First-principles data

r²SCAN+rVV10 with HSE06 band edges gives an O dopant on a Cl site in C8H14ClGaN6S2 (P-1) (in equilibrium with the competing phases the host would decompose into) a formation energy with Fermi level at valence band top (charge 0) of 1.87 eV and a formation energy with Fermi level at valence band top (charge -1) of 2.58 eV. r²SCAN with HSE06 band edges predicts that Cu on Sn's site in Cu2CdSnS4 (Pmn21) (in the growth that favours it most) has a formation energy with Fermi level at valence band top (charge 0) of 1.92 eV, a formation energy with Fermi level at valence band top (charge -1) of 1.94 eV, a formation energy with Fermi level at valence band top (charge -2) of 3.26 eV and a formation energy with Fermi level at valence band top (charge -3) of 5.10 eV.